## rhombohedral C6H18B3Cl6N3Ge3 (No. 161)
HSE06+D3(BJ) results
elastic constant C33: 13.12 GPa
elastic constant C44: 3.91 GPa
Poisson's ratio (Hill average): 0.277

## ZnNiN (P4/mmm)
DFT-PBEsol results
elastic constant C33: 569.6 GPa
elastic constant C44: 29.29 GPa
Poisson's ratio (Hill average): 0.376
longitudinal speed of sound in a polycrystal: 5.689 km/s
transverse speed of sound in a polycrystal: 2.533 km/s
elastic Debye temperature: 384.7 K